* LaYH4Cl2 in Pm: r2SCAN+rVV10 V/N 15.9 Å3/atom
* CuBaP in P6_3/mmc: HSE calculated band gap 0.26 eV
* TaEuCN in R3m: r²SCAN bulk elastic modulus 196 GPa
* FeO2 in Pa-3: r2SCAN+U largest atomic magnetic moment 3.95 μ_B, volume magnetization μ0M 0.00 T, unsigned degree of spin polarisation at EF 0.0 %
* Na2CuMnCl6 in P21/c: r2SCAN+rVV10 decomposition energy (negative if stable) 13 meV/atom
* Fe2PbSrO5 in P4/nmm: r²SCAN largest atomic magnetic moment 3.56 μ_B, volume magnetization μ0M 0.00 T, FM stabilisation energy against the most favourable competing order -377.5 meV per magnetic atom
* ordered GeSe0.5S0.5 in R3m: a fit to the RPA's screening (on r2SCAN's bands) screening wavenumber 1.22 Å⁻¹
* TaTlB2O6 in Pna2_1: r²SCAN ρ_calc 6.12 g/cc, decomposition energy (negative if stable) -1 meV/atom, cohesive energy per atom 6.50 eV per atom